First-principles data

Task: estimate the DFT-r2SCAN result for an O atom (bonded to 3 In and 1 Zn; 3.15 Å from the defect) at an O vacancy (charge +2; the missing O was bonded to 3 In and 1 Zn; nearest metals In at 2.3 Å, In at 2.4 Å, In at 2.7 Å, Zn at 2.8 Å and Zn at 3.2 Å) in amorphous In-Zn-O with In:Zn = 1:5 (remark: not checked against measurements; a learned potential made the glass; without the cell's charged background, about 0.2 eV higher per unit of positive charge; with the core hole its sign may differ).
Answer: initial-state O 1s core-level binding energy shift relative to the O average in the defect-free film 0.32 eV and change in the atom's initial-state O 1s binding energy on introducing the defect 0.20 eV

Task: estimate the r2SCAN on HSE06 geometries result for Ti_Hf–F_O in ferroelectric orthorhombic hafnium oxide (charge 0, spin 1/2, on the O site with 3 Hf at a mean 2.10 Å, about C1 symmetry, nucleus: Hf with 7 O at 2.04 to 2.24 Å, 3.9 Å from the atom with the most spin) (remark: hardly checked against measurements for such a metal; the electron may be partly the host's own; the isotropic part lacks core polarization).
Answer: A_iso(¹⁷⁷Hf) 4.21 MHz and dipolar ¹⁷⁷Hf hyperfine coupling constant T (A∥ = a_iso + 2T) 0.29 MHz

Q: What does harmonic transition-state theory on RPBE//rev-vdW-DF2 give for the reaction Ru(PhEt)(chd)* + O* → Ru(chd)* + cyclo[C(CH2CH3)CH(O)CHCHCHCH]* on Ru(10-11) (PhEt: ethylbenzene, chd: 1,3-cyclohexadiene) (remark: an adsorbed state has a lower form, perhaps behind a barrier; a lower path, on which other bonds change too, may exist; only an estimate, as no saddle converged)?
A: The common logarithm of the rate constant of the forward reaction in s⁻¹ per site, at 200 °C and unit coverages is -1.8, the common logarithm of the rate constant of the forward reaction in s⁻¹ per site, at 300 °C and unit coverages is 0.9 and the common logarithm of the rate constant of the forward reaction in s⁻¹ per site, at 400 °C and unit coverages is 2.8.

Q: What does DFT-HSE06 give for P on C's site next to interstitial H in 4H-SiC [P63mc] (on the hexagonal site of C, net spin 0 μB at charge +2 and 1 μB at charge +1, in a metastable form at charge +2) (remark: one charge is never the lowest (negative U); the pair isn't bound at some charges)?
A: The transition level ε(2+/1+) measured from the VBM is 1.61 eV and the transition level ε(2+/1+) measured down from the CBM is 1.53 eV.

Q: What does G0W0@ωB97X-D3(BJ)//ωB97X-D3(BJ) give for gaseous SbCl2(OiPr) (name: dichloro(isopropoxo)antimony) (remark: not checked against measurements)?
A: The negative of the energy of occupied level 2 relative to vacuum, counted from the highest, degenerate levels grouped is 10.7 eV, the negative of the energy of occupied level 3 relative to vacuum, counted from the highest, degenerate levels grouped is 11.3 eV, the negative of the energy of occupied level 4 relative to vacuum, counted from the highest, degenerate levels grouped is 11.5 eV, the negative of the energy of occupied level 5 relative to vacuum, counted from the highest, degenerate levels grouped is 11.9 eV, the negative of the energy of occupied level 6 relative to vacuum, counted from the highest, degenerate levels grouped is 12.1 eV and the negative of the energy of occupied level 7 relative to vacuum, counted from the highest, degenerate levels grouped is 12.6 eV.

Task: estimate the HSE06 band edges on the r2SCAN+rVV10 line-up result for a shorted thin-film capacitor of wurtzite-structured Al0.67Sc0.33N(0001) with Ti-terminated TiN(111) as top and bottom electrodes (8 cation planes thick, ordered alloy with zigzag chains of the rarer cation, rock-salt TiN strained to fit the film, abrupt single-domain model, with 1 N removed and 1 O added for each outermost cation at its top interface, polarized toward the top interface) (remark: this method missed its lab check; the electrode is strained by up to 5.6%; a band edge is near the Fermi level in r2SCAN+rVV10, so carriers may spill into the film).
Answer: electron injection barrier at the electrode from which the polarization points away 0.80 eV, electron Schottky barrier height with polarization pointing toward the interface 0.39 eV, Schottky barrier for holes ΦBp (P away from the contact) 3.23 eV and p-type Schottky barrier with polarisation pointing towards the interface 3.65 eV

Task: estimate the DFT-HSE06 result for a Si atom (bonded to 2 O at 1.57 to 1.60 Å, 1 H at 1.64 Å and 1 N at 1.66 Å; 3.0 Å from the defect's centre; 1.4 Å into the amorphous SiO2 from the interface at the Si face (0001) of 4H-SiC) at an O vacancy (charge +1; spin moment 1 μB; 2.0 Å into the amorphous SiO2 from the interface at the Si face (0001) of 4H-SiC) in a stack of nitrided SiO2 film on the polar 4H-SiC surfaces (remark: one small model of the interface; atoms move off their sites; the carrier is trapped on other atoms nearby).
Answer: ground-state IAO charge of Si 1.63 e

Task: estimate the optB88-vdW//rev-vdW-DF2 result for the decomposition of WOF4* to WF4* + O* over silicon-terminated tetragonal WSi2(112) with preadsorbed iodine (5.6 atoms/nm²) (1.24 nm² cell) (remark: the same calculation in rev-vdW-DF2 missed its lab check on clean surfaces' barriers; the surface itself rearranges; the layer has a lower arrangement that the search missed; the layer rearranges into a higher form than its reference, and a lower one may exist; may include a further rebuilding of the surface; DFT didn't follow the whole path).
Answer: activation energy (Ea) relative to the adsorbed reactant state 2.50 eV

Task: estimate the HSE06 on r2SCAN+rVV10 geometries result for Sn-substituted Pca2₁ HfO2, 6.25% of cation sites (clamped to the polar phase's (001) plane at +2% biaxial strain, in its own lowest orientation, one quasi-random Hf30Sn2O64 cell) (remark: not checked against measurements).
Answer: ΔE_HOMO relative to the polar Pca2_1 film, aligned at the anions -0.03 eV and CBO with respect to the polar Pca21 film, aligned at the anions 0.06 eV

Q: What does r2SCAN+rVV10//rev-vdW-DF2 give for Br atom transfer from adsorbed SiBrN(CH3)2 to the Si-terminated Mo5Si3(110) surface, leaving SiN(CH3)2* (remark: not checked against measurements)?
A: The ΔE of reaction with adsorbates at infinite separation is -0.74 eV.

Q: What does RPBE//r2SCAN+rVV10 give for the reaction Zr* + 4 F* + PMe3(g) → Zr vacancy + ZrF4(PMe3)(g) at a top Zr atom (originally bonded to 6 F) on amorphous ZrF4 (1.39 nm² cell) (remark: not checked against measurements; one site of one small amorphous model)?
A: The overall energy of reaction per atom etched is 0.82 eV.

Q: What does r2SCAN molecular dynamics give for the recoil ejection of Zn from the surface of bare zinc-blende ZnS(110) (kick along the outward normal to the Zn atom, which has 3 Zn-S bonds to the surface and lies 0.56 Å below the highest atom, 1.22 nm² cell at 0 K, one trajectory after a recoil of 7.413 eV)?
A: The potential energy change ΔV at 125.52 fs along the trajectory is 6.38 eV and the potential energy change ΔV at 180.72 fs along the trajectory is 6.39 eV.

Q: What does r2SCAN molecular dynamics give for the recoil ejection of O from the surface of initially bare cubic TaN(100), then modified (N replaced by O: 7.8 per nm²) (kick along the outward normal to the O atom, which has 2 O-Ta bonds to the surface and is outermost, 0.77 nm² cell at 0 K, one trajectory after a recoil of 9.367 eV)?
A: The force on oxygen directed back towards the surface at 5.24 fs is 5.87 eV/Å, the force on oxygen directed back towards the surface at 11.57 fs is 6.06 eV/Å, the force on oxygen directed back towards the surface at 20.23 fs is 2.60 eV/Å, the force on oxygen directed back towards the surface at 29.6 fs is 1.59 eV/Å, the force on oxygen directed back towards the surface at 44.1 fs is 0.66 eV/Å and the force on oxygen directed back towards the surface at 60.89 fs is 0.24 eV/Å.

Task: estimate the RPBE at r2SCAN's lattice result for N_P–Cd_In in indium phosphide (InP) (charge -1, C3v symmetry, local vibrational mode: the 2nd highest of 2).
Answer: harmonic frequency calculated in the 64-atom host supercell with one k-point 383 1/cm

Task: estimate the HISS + one-dimensional multiphonon theory with HSE06 coupling result for C_i–N_Si in silicon (Si) (net spin 0 μB at charge +1 and 1 μB at charge 0) (remark: the carrier changes its orbital on the way; such values missed their lab check badly, and real capture can be far faster).
Answer: direct MPE hole capture cross section at 300 K (initial charge 0) 3e-16 cm²

Q: What does DFT-PBEsol give for the band of the bend of OH bonded to Hf and Si (one mode per cell) at the reacting site after the step O-SiMe3* + HfCl4 → O-HfCl3* + SiMe3Cl (earlier: SiMe3(NMe2) binds at O-H and loses NMe2 as HNMe2) on α-cristobalite SiO2(101) with 4.9 single silanols per nm² (1.6 nm² cell) (remark: not checked against measurements; the product may have lower forms)?
A: The infrared band strength per cell for out-of-plane polarisation is 110 km/mol.